First-principles data

* monoclinic Ba$_2$YBiO$_2$Te$_3$ (space group Cm): PBEsol ΔE$_f$ -1.9 eV/atom
* monoclinic Pb$_5$H$_{10}$N$_2$Te$_2$ (space group C2/c), at 6 GPa: GLLB-SC calculated E$_g$ (direct) 1.913 eV
* Be2Zn2STe3 (space group Pmm2), at 1 GPa: HSE06 calculated E$_g$ (direct) 2.364 eV, median energy of optical transitions 6.197 eV
* rhombohedral Cd$_4$HgSe$_2$Te$_3$ (space group R3m), at 2 GPa: Stillinger-Weber (force field) volume per atom 30 Å³ per atom
* rhombohedral Zn$_6$Sn (space group R$\bar{3}$m): MS0 calculated band-gap energy 0.0 eV
* orthorhombic YTiCu$_6$ (space group Pmm2): PBEsol (remark: without LO-TO splitting) top zone-centre optical mode 276 1/cm
* orthorhombic HfGe$_2$SiO$_8$ (space group Pmmn): GAM hole effective mass (harmonic mean over directions) 1.639 m₀
* tetragonal TiAuZn$_2$ (space group P4/mmm): RPA@r²SCAN ΔE$_f$ -0.2 eV/atom